HSE06 run on tetragonal CoIrTiGe in I-4m2, no. 119 finished: E_f = -0.60 eV atom⁻¹
PBEsol run on tetragonal Cd2ZnBeS4 in P-42m, no. 111 finished: E_f = -0.76 eV atom⁻¹
LAK run on rhombohedral ordered CaSe0.5Te0.5 in R-3m, no. 166 (remark: doubtful: it includes the strain energy of another functional's geometry) finished: E_f = -1.95 eV atom⁻¹
WC run on chalcopyrite silver indium sulfide in I-42d, no. 122 finished: E_f = -0.48 eV atom⁻¹
r²SCAN+D3(BJ) run on orthorhombic AlAgB4 in Immm, no. 71 (remark: doubtful: it includes the strain energy of another functional's geometry) finished: E_f = 0.32 eV atom⁻¹
r2SCAN run on tetragonal ordered Sn0.5Ge0.5O2 in I-4m2, no. 119 finished: E_f = -1.70 eV atom⁻¹
MACE-MPA-0 (machine-learned potential) run on rhombohedral ordered Ga0.75Al0.25N in R3m, no. 160 finished: E_f = -0.75 eV atom⁻¹
PBEsol run on tetragonal Al4Pd5Sc in P4/mmm, no. 123 finished: E_f = -0.90 eV atom⁻¹
HSE06 run on trigonal HgMg5S2Te4 in P3m1, no. 156 finished: E_f = -1.03 eV atom⁻¹
PBEsol run on tetragonal InCaN in P4/nmm, no. 129 finished: E_f = -0.61 eV atom⁻¹
PBEsol run on hexagonal Ba3Na3AsSb2 in P-62m, no. 189 finished: E_f = -0.86 eV atom⁻¹
TPSS run on rhombohedral CaBaSbBr in R-3m, no. 166 (remark: doubtful: it includes the strain energy of another functional's geometry) finished: E_f = -1.60 eV atom⁻¹
HSE06 run on tetragonal CuRhTi4 in P4/mmm, no. 123 (remark: doubtful: it includes the strain energy of another functional's geometry) finished: E_f = -0.42 eV atom⁻¹
r2SCAN run on monoclinic ordered Ba0.5Sr0.5ScTe3 in Cm, no. 8 finished: E_f = -1.45 eV atom⁻¹
RPA@r²SCAN run on monoclinic HfLi2Na2O4 in C2/m, no. 12 finished: E_f = -2.57 eV atom⁻¹
vdW-DF-cx run on Co5Si in Cmmm (remark: doubtful: it includes the strain energy of another functional's geometry) finished: E_f = -0.20 eV atom⁻¹